amorphous HfO2 with 6.7 F per nm², reaction Hf(MeCp)2Me(OMe) → Hf(MeCp)2(OMe)* + Me* (Hf(MeCp)2Me(OMe) = methoxo(methyl)bis(methylcyclopentadienyl)hafnium), 1.19 nm² cell, gas at 10 Pa
functional: transition-state theory on r²SCAN+rVV10
remark: this method missed its lab check on sticking probabilities; a lower path may exist; crowded by its periodic images; one patch of a glass that a learned potential made; the slab has a lower form
log10 of the forward prefactor in s⁻¹ at 250 °C, with the adsorbed state as the initial state: 14.2
log10 of the surface reaction rate constant relative to the adsorbed state, k in s⁻¹, T = 250 °C: 4.5

clean TiN(100) surface, reaction Ru(tmm)(CO)3 → Ru(tmm)(CO)2* + CO* (Ru(tmm)(CO)3 = tricarbonyl(trimethylenemethane)ruthenium) at a full inhibitor layer of diethyl sulfide (bound by Et2S → C2H5S* + C2H5*; 2.2 per nm²), supercell area of 1.78 nm²
functional: r²SCAN+rVV10
remark: not checked against measurements; other bonds change too
ΔEr for forming the adsorbed products from the non-interacting reactants: 0.04 eV

bare tungsten(110), reaction MoO2Br2 → MoO2Br* + Br* at a full inhibitor layer of butanethiol (bound by BuSH → C4H9S* + ½ H2; 6.1 per nm²), 1.48 nm² surface unit cell, gas-phase pressure of 10 Pa
functional: transition-state theory on rev-vdW-DF2//r²SCAN+rVV10
remark: not checked against measurements; from a constrained structure, not a true saddle; the adsorbed precursor is ionized, so this holds only at about one per cell; the inhibitors move aside, over an unknown barrier; the top may be a constrained point on the way into the layer; with estimated vibrations
log10 of the site-normalised net rate (s⁻¹) at 250 °C, parallel reactions not considered: -25.5
log10 of the site-normalised net rate (s⁻¹) at 400 °C, parallel reactions not considered: -20.0
log10 of the site-normalised net rate (s⁻¹) at 550 °C, parallel reactions not considered: -16.5

methylated a-SiO2 representing SiOCH, with surface densities of 2.8 nm⁻² for Si-CH3 and 1.4 nm⁻² for OH, bis(1-dimethylamino-2-propoxo)copper adsorbed, supercell area of 1.45 nm²
functional: HSE06-D3(BJ)//r²SCAN+rVV10
remark: not checked against measurements; one patch of a glass that a learned potential made; the slab may have a lower form
non-dissociative adsorption energy (negative if bound): -1.53 eV